Simulation summary

Q: What does DD-RSH-CAM give for interstitial Co in monoclinic zirconium(IV) oxide (remark: a lower state may be missing; this method missed its lab check on levels)?
A: The 0–0 transition energy for hole capture starting from charge state +1 is 4.39 eV, the relaxation energy for hole capture in charge state +1 is 1.06 eV, the average vibrational quantum for hole capture by a center of charge +1 is 66 meV, the lower bound to the Huang-Rhys S factor for hole capture at a centre in charge state +1 is 15.9, the classical barrier height E_b for nonradiative h⁺ capture at q = +1 is 2.63 eV and the E_em (radiative h⁺ capture, initial charge +1) is 3.33 eV.

Task: estimate the r²SCAN+rVV10 result for the band of the symmetric Si-O stretch of O bonded to C and Si (mixed with the skeletal bend at Si bonded to C and three O; one mode per cell) at the reacting site after the step O-H* + SiPh(OMe)3 → O-SiPh(OMe)2* + MeOH on amorphous SiO2 with 4.1 OH/nm² (lateral cell size 1.5 nm²) (remark: not checked against measurements; one small patch, and a learned potential made the glass; the product may have lower forms).
Answer: out-of-plane IR intensity per cell 0.4 km/mol

Task: estimate the RPBE ΔSCF on r²SCAN+rVV10 geometries result for a surface Cu atom (bonded to 9 Cu, and to I of the adsorbate; level with the adsorbate-free surface's top heavy atom; one of 5 alike) beside reacted SiH2I2 (split into H2ISi (on Cu) and I (on Cu)) on bare Cu(111) (coverage 1.14 per nm²) (remark: its lab check passed, but had no case like this; other products may be lower).
Answer: binding energy of the Cu 2p3/2 photoemission line (zero at the Fermi level, calibrated using one measured line) 932.71 eV and Cu 2p3/2 chemical shift referenced to the substrate's own Cu 2p3/2 line -0.10 eV

Task: estimate the r²SCAN on HSE06 geometries result for interstitial H in Si2N2O (Cmc21) (charge 0, spin 1/2, about Cs symmetry, nucleus: Si with 1 O at 1.62 Å and 3 N at 1.72 to 1.73 Å, 3.32 Å from the atom with the most spin, mean of 2 alike) (remark: this charge is never the stable one).
Answer: ∫(ρ↑ − ρ↓) dV over the atom's Voronoi cell 0.000 electrons

Q: What does ωB97M-V/SMD//B3LYP-D4 give for the intermediate in the aqueous cleavage of the Nb-N bond of NbO(OH)2-NHNbO(OH)2 (a cluster model of the oxidised surface of a nitride of Nb) by HCl (3 further explicit waters, etchant at 1 mol/L, its parts already together, a path on which the metal first binds the new group; at this point: with the bond whole and a new group other than water on the metal)?
A: The Wiberg bond order between the central Nb and the leaving N is 0.40, the q_IAO(central Nb) is 1.70 e, the IAO partial charge of the leaving nitrogen atom is -0.96 e and the Nb-Cl Wiberg bond order (new bond) is 0.57.

Q: What does transition-state theory on r²SCAN+rVV10 give for the etch step (*N)2(*NH)SiF + HCOOH(g) → (*N)2SiF(OCHO)···*NH2 (HCOOH adding across the Si-N back bond (to *NH)) on NH2/NH-terminated β-Si3N4(0001) (6.0 and 6.0 nm⁻², respectively) (lateral cell area of 1.50 nm²) (remark: this method missed its lab check on barriers; a lower path may exist)?
A: The log10 r (r in s⁻¹ per free site) from the gas phase at 1 Torr, 250 °C is -3.7, the log10 r (r in s⁻¹ per free site) from the gas phase at 1 Torr, 600 °C is -2.0, the log10 of the rate coefficient in s⁻¹ for crossing the activation barrier from the adsorbed state, 25 °C is -6.6, the log10 of the rate coefficient in s⁻¹ for crossing the activation barrier from the adsorbed state, 250 °C is 1.2 and the log10 of the rate coefficient in s⁻¹ for crossing the activation barrier from the adsorbed state, 600 °C is 5.3.

Task: estimate the transition-state theory on rev-vdW-DF2//r²SCAN+rVV10 result for the etch step PF3(g) → F (on 2 Hf) + PF2 (on 1 Hf and 1 O) (PF3 breaking its P-F bond) on uncovered monoclinic HfO2 (001) (lateral cell area of 1.06 nm²) (remark: not checked against measurements; the surface is metastable, as it has a lower form).
Answer: log10 r (r in s⁻¹ per free site) from the gas phase at 1 Torr, 600 °C 4.0, log10 of the rate coefficient in s⁻¹ for crossing the activation barrier from the adsorbed state, 25 °C 11.1, log10 of the rate coefficient in s⁻¹ for crossing the activation barrier from the adsorbed state, 250 °C 11.6 and log10 of the rate coefficient in s⁻¹ for crossing the activation barrier from the adsorbed state, 600 °C 11.8

Task: estimate the HSE06 ΔSCF on r²SCAN+rVV10 geometries result for a surface Si atom (bonded to 3 Si, and to C of the adsorbate; 0.3 Å below the adsorbate-free surface's top heavy atom) beside intact adsorbed acetylacetone (enol) on adsorbate-free Si(100) with buckled Si-Si dimers in a p(2×2) arrangement (coverage = 0.85/nm2) (remark: at best metastable, as a reacted form is lower).
Answer: Si 2p3/2 binding energy (referenced to the vacuum level of the adsorbate-free surface, calibrated to one measured line) 104.33 eV and Si 2p3/2 chemical shift referenced to the substrate's own Si 2p3/2 line 0.04 eV